DFT results

Cu substituting for Si at the Σ7 (321)[-111] symmetric tilt grain boundary in diamond-cubic Si, charge 0, one solute atom per 1.66 nm²; HSE06 hybrid DFT (remark: not checked against measurements); E_seg,min (from a bulk Si substitutional site, negative if bound) -1.46 eV